DFT results

We ran DFT (PBEsol) on the (110) facet of Y2CuGa (P4/mmm) (d_slab = 7.3 Å) and found that its surface energy is 1.17 J/m^2.

We ran r2SCAN+rVV10 on a Zn_Ta center in Ba3SrTa2O9 (P-3m1) (1/4 substitution) and found that its ΔE_sub is 11.52 eV.

We ran MACE-MPA-0 (machine-learned potential) on the (010) facet of LaN2 (C2/c) (d_slab = 4.1 Å) and found that its surface energy is 0.79 J/m^2.

We ran DFT (PBEsol) on Ti3CuGa3 (C2/m) and found that its N(E) within ~0.4 eV of E_F is 0.728 states/eV per atom, its Hill shear modulus is 65.84 GPa, its Young's modulus (Voigt–Reuss–Hill average) is 169.1 GPa, its VRH Poisson's ratio is 0.284, its aggregate compressional wave velocity V_P is 5.769 km/s and its v_t (polycrystal) is 3.167 km/s.

When a Li_In⁰ center in Li2InGaTe4 (I-4) (periodic cell with 40 atoms) is calculated with r2SCAN meta-GGA, the average outward movement of the atoms coordinating the defect site is -0.056 Å and the greatest distance moved by any host atom is 0.071 Å.

When Ba7SrS8 (P-6m2) is calculated with HSE06 hybrid DFT, the E_mix (ref. BaS and SrS, both P63/mmc) is 7.019 meV atom⁻¹.

When the (001) facet of Ta2Al (I41/amd) (d_slab = 12.9 Å) is calculated with EAM (force field), the surface energy is 1.10 J/m^2.

When the (001) surface of Au6Sn2Bi (C2/c) (3.5 Å film) is calculated with r2SCAN meta-GGA, the N(E) within ~0.2 eV of E_F is 0.464 states/eV per atom.

We ran DFT (PBEsol) on a neutral Co-on-Nb antisite in NbCo2Cu (Fm-3m) (32-atom cell, from the pure elements) and found that its defect formation energy is 1.71 eV.

We ran Stillinger-Weber (force field) on CdHg5S2Se4 (P1) and found that its atomic volume is 27.0 Å³/atom.

We ran r2SCAN meta-GGA on a V_Ag⁰ center in Sc4AgCu2Zn (R-3m) (periodic cell with 32 atoms) and found that its average outward movement of the atoms coordinating the defect site is -0.093 Å and its greatest distance moved by any host atom is 0.100 Å.

When a sheet of WReS4 (P-1) (2 layers) is calculated with rVV10, the CBM depth below vacuum is 5.75 eV.

When PtNi2Cu3 (Cm) is calculated with r2SCAN meta-GGA (remark: without LO-TO splitting), the highest Γ-point phonon frequency is 271 1/cm.

We ran HSE06 hybrid DFT on a thin film exposing the (110) face of Sr4Ca3 (slab thickness ca. 10 Å, Miller indices {110} in the underlying cubic lattice, Sc substitution at the outermost Ca positions) and found that its theoretical energy band gap is 0.00 eV.

We ran HSE06 hybrid DFT on the (10-11) surface of Ti2Ta (P6/mmm) (11.3 Å film) (remark: doubtful: the cells may differ in a second way, such as a distortion that only some of them made, so their differences needn't come from the stated change) and found that its N(E) within ~0.2 eV of E_F is 1.109 states/eV per atom.

We ran PBEsol+DMFT on a Sn_Nb center in VNbO4 (I-4m2) (20% Sn-doped) and found that its largest screened d-shell local moment in the paramagnetic phase is 1.894 μB and its highest instantaneous on-site magnetic moment of the d electrons is 2.143 μB.